Simulation summary

With DFT (r2SCAN), we obtain for Ba2Zn2ClF7 in P2_1/m, no. 11 an elastic constant C46 of -3.6 GPa.
Calculations on PaSbH2 in R-3m, no. 166 with DFT (r2SCAN) yield an electron mass m* in the basal (ab) plane of 1.3 m₀ and a c-axis electron effective mass of 12 m₀.
Calculations on Ta3AlC2 in P6_3/mmc, no. 194 with DFT (r2SCAN) yield a N(E_F) of 0.071 per eV per atom.
Calculations on Sc3Pd7Si4 in C2/m, no. 12 with DFT (r2SCAN) yield an unscreened Drude plasma energy of 2.81 eV, a minimum unscreened ħω_p over polarizations of 2.33 eV, a lowest plasmon frequency of 17.24 eV, an absorptance averaged over the solar spectrum in the opaque limit of 43 %, a visible transmittance T_vis at a film thickness of 10 nm of 24 % and a width of the photon-energy range with hyperbolic dispersion of 0.00 eV.
Calculations on CeMnO(AsO4) in C2/c, no. 15 with r2SCAN+U yield a formation energy per atom of -2.35 eV per atom.
With r2SCAN+rVV10, we obtain for CsLiRuCl6 in P312 a N_v at 300 K of 4.7e+20 cm^-3, a splitting between the top valence band and the next same-spin band of 1.23 eV and an absolute energy difference between the majority- and minority-spin VBMs of 0.58 eV.
With DFT (r2SCAN), we obtain for ordered Mg2.5Zn0.5In4 in I-4, no. 82 a Zn 3d partial density of states at the Fermi level per eV per Zn atom of 0.009, an In 5s partial density of states at the Fermi level per eV per In atom of 0.13 and an In 5p partial density of states at the Fermi level per eV per In atom of 0.45.
Calculations on Ba2CuIO6 in I4/mmm with DFT (r2SCAN) yield an electric field gradient V_zz at Ba of 0.08 ×10²¹ V/m², a η_Q(Ba) of 0.00, a Ba NQCC (absolute value) of 0.438 MHz, a frequency of the uppermost Ba NQR line of 0.219 MHz, an electric field gradient V_zz at Cu of 1.41 ×10²¹ V/m² and a η_Q(Cu) of 0.00.